InGaN2 (P3m1), on the lattice of InAlN2 by DFT (PBE) → nearest-neighbor distance averaged over all atoms 1.987 angstrom, mean bond length between the Ga site and its 4 nearest neighbours 1.990 angstrom
ZrHfGe₂ (Pmmn), lattice parameters set to ZrTiGe₂ values by DFT (PBE) → nearest-neighbor distance averaged over all atoms 2.691 angstrom, mean bond length between the Hf site and its 10 nearest neighbours 2.916 angstrom